DFT results

(100) TaV2Co5 surface (space group I4/mmm, #139), d_slab = 3.6 Å by BEEF-vdW (remark: doubtful: it includes the strain energy of another functional's geometry) -> surface energy γ 2.70 J/m²
(110) Fe5Co3PtNi surface (space group P4mm, #99), d_slab = 5.8 Å by HSEsol -> average DOS within approximately ±0.2 eV of the Fermi level 0.234 states/eV per atom, spin polarisation near the Fermi level 23.90 %, largest atomic spin magnetic moment 3.497 Bohr magnetons
YNiBi (space group I-4m2, #119), neutral Y_{Bi}, +2% biaxial strain in the (001) plane, 24-atom supercell by PBEsol -> average displacement of first-nearest-neighbor atoms away from the defect site -0.053 Å, max. displacement of host atoms 0.069 Å
Ir3Ni (space group Fmmm, #69) by PBEsol -> volume per atom 13.3 Å3/atom